{"compound": "cubic Mo3Si", "space_group": "Pm-3n", "system": "one Ar atom captured by the Mo monovacancy", "method": "RPBE on rescaled r²SCAN geometries", "remark": "not checked against measurements; the small cell strains the interstitial, raising its energy", "base-10 logarithm of the number of vacancies per host atom needed to bind half of the argon atoms at 100 °C": -89.6, "base-10 logarithm of the number of vacancies per host atom needed to bind half of the argon atoms at 400 °C": -49.8, "base-10 logarithm of the number of vacancies per host atom needed to bind half of the argon atoms at 800 °C": -31.4}